Compound & Space group & Case & Method & Result \\
\hline
reppiaite (Mn5V2O8(OH)4) & - & - & r2SCAN+U & magnetization M 0.00 μB/atom \\
Y8PtTe4S3 & R-3m & - & r2SCAN+rVV10 & average partial charge on yttrium by Bader partitioning 1.71 e; average partial charge on platinum by Bader partitioning -2.67 e; average partial charge on tellurium by Bader partitioning -1.44 e; average partial charge on sulfur by Bader partitioning -1.74 e \\
C9H20Br5N & I-4 & - & r2SCAN+rVV10 & bromine 4p occupation number per atom 5.1; occupied Br 4p band center relative to the valence band maximum -1.87 eV \\
K2PbCoCl6 & P-1 & - & r2SCAN+U+rVV10 & electron effective mass at 19° from the normal to the ac plane 9.1 m₀; m_e* (8° from [101]) 21 m₀ \\
BaIrIn6 & P4/mmm & 193Ir nuclear gamma resonance (NGR) spectrum & r²SCAN & Ir Mössbauer isomer shift with respect to iridium metal -0.48 mm/s \\
Bi2AuO5 & P4/ncc & - & r²SCAN & average partial charge on bismuth by Bader partitioning 2.08 e; average partial charge on gold by Bader partitioning 1.17 e; average partial charge on oxygen by Bader partitioning -1.06 e \\
Fe3Ir & P2/m & - & r²SCAN & spectral width of the hyperbolic regime 0.00 eV; mean interband ε″ (800–2500 nm) 45 \\
CsCu2Se2 & I4/mmm & - & r²SCAN & intensity reflection coefficient at 450 nm 14 %; intensity reflection coefficient at 550 nm 24 %; intensity reflection coefficient at 633 nm 18 %; intensity reflection coefficient at 650 nm 17 % \\
Nb5Mo4Rh & P4/mmm & - & r²SCAN & formation energy -0.18 eV atom⁻¹ \\
CsTl4Sb2 & Cmmm & - & r2SCAN+rVV10 & ε_2 at 3 eV excluding the intraband (Drude) term 12; ε_2 at 5 eV excluding the intraband (Drude) term 4.3 \\
LuMoO4Cl & P-1 & - & r²SCAN & first-order pressure coefficient of the electronic gap 21.3 meV/GPa; theoretical volumetric deformation potential of the energy gap -1.53 eV; theoretical logarithmic volume derivative of the minimum direct bandgap -1.02 eV; bulk modulus under hydrostatic loading 71.7 GPa \\
CsAg2CeF8 & I422 & - & HSE06 & theoretical band gap 0.00 eV \\